Computed values

formula; space group; system; theory; remark; result
Al8 Fe1 Rh2; Immm, #71; (001) face, d_slab = 10.7 Å; PBEsol+DMFT; not the ground state; calculated bandgap 0.00 eV
Ge3 Sn1; Cmcm, #63; (001) face, 8.3 Å slab, dangling bonds saturated with H; optB88-vdW; -; calculated smallest direct gap 0.534 eV
La1 Pd1 Tl1; P31m, #157; neutral interstitial N atom, 27-site supercell, all Δμ = 0 relative to the elemental phases; PBEsol; -; ΔE_f -0.58 eV
Mo1 Ta3; Pmma, #51; (100) face, d_slab = 6.9 Å; PBEsol; -; density of states within about 0.2 eV of the Fermi energy 1.122 states/eV per atom
Au2 C1 Ti2; R3̄m, #166; (101̄1) face, d_slab = 10.5 Å; PBEsol; -; electron work function 3.84 eV
Ge2 Hf3; P4/mbm, #127; Au on the Ge site, site fraction 1/12; HSE06; -; density of states within about 0.4 eV of the Fermi energy 0.515 states/eV per atom
Bi2 O6 Ru1; C2/m, #12; -; PBEsol; -; density of states within about 0.4 eV of the Fermi energy 0.335 states/eV per atom
As1 O8 Sc2 V1; I4̄m2, #119; -; PBEsol; -; cell volume per atom 11.6 Å³ per atom
Fe5 Sc1; P6/mmm, #191; -; PBEsol; -; "a-axis length 4.744 angstrom; c 3.894 angstrom; ρ_calc 7.095 g cm⁻³; mean nearest-neighbour distance 2.436 angstrom; average distance between Sc and its 18 nearest neighbours 2.959 angstrom"
Cu2 S3 Si1; Cmc2₁, #36; Co on the Si site, x_Co = 16.7%; mBEEF; doubtful: the moment doesn't fit the electron count, so bands are partly filled on this k-mesh; "total spin moment per cell 1.982 Bohr magnetons; largest on-site spin moment 2.069 Bohr magnetons"
Cu1 Y3 Zn2; P4/mmm, #123; (110) face, d_slab = 9.8 Å; HSE06; -; calculated bandgap 0.00 eV
O6 Os1 Ru1 Sr1; P312, #149; (112̄0) face, d_slab = 7.9 Å; PBEsol; doubtful: the gap is so narrow that the bands may be crossed or inverted; calculated bandgap 0.04 eV
Bi1 Co1 La3; R3̄m, #166; -; LDA; -; density of states within about 0.4 eV of the Fermi energy 0.892 states/eV per atom
Hf2 N2 Se1; Immm, #71; -; TM; doubtful: it includes the strain energy of another functional's geometry; formation energy per atom -1.68 eV per atom
B1 Ca1 Ru2 Zn2; P4/mmm, #123; neutral Ru vacancy, 24-site supercell, all Δμ = 0 relative to the elemental phases; PET-MAD-S 1.6 (machine-learned potential); -; ΔE_f 1.94 eV
perovskite gadolinium manganite; -; (100) face, d_slab = 11.1 Å; r2SCAN; not the ground state; EA 4.17 eV
Hg3 Mg1 Te5 Zn1; Cm, #8; neutral Hg vacancy (site 1 of 3), 30-atom host supercell; HSE06; -; "calculated width of the largest electronic gap close to E_F 0.768 eV; calculated E_LUMO − E_HOMO 0.000 eV"
Fe6 Mg1 P4; P6̄m2, #187; -; PBEsol; -; density of states within about 0.4 eV of the Fermi energy 1.014 states/eV per atom
Ru6 Sc5 Zr1; C2/m, #12; Ti on the Sc site (site 3 of 3), site fraction 1/10; HSE06; -; density of states within about 0.4 eV of the Fermi energy 0.474 states/eV per atom
Au5 Sb3; Pmm2, #25; neutral Sb vacancy (site 1 of 3), supercell of 32 atoms, under gold-rich conditions; optB88-vdW; doubtful: it includes the strain energy of another functional's geometry; ΔE_f -0.84 eV
Li2 Na1 Sb1; Fm3̄m, #225; neutral Li-on-Sb antisite defect, 32-atom host supercell; MS0; -; largest on-site spin moment 0.034 Bohr magnetons
HfTiTe4; P2/m; sheet, 2 layers; rVV10; -; cleavage energy E_cl 0.47 J/m^2
Sn2Ge5Se2Te5; Cm; -; WC; -; "calculated width of the largest electronic gap close to E_F 0.352 eV; calculated E_LUMO − E_HOMO 0.352 eV"
Mg1 Mn1 Pd6; I4mm, #107; (100) face, d_slab = 9.7 Å; HSE06; doubtful: it includes the strain energy of another functional's geometry; surface energy 1.45 J/m^2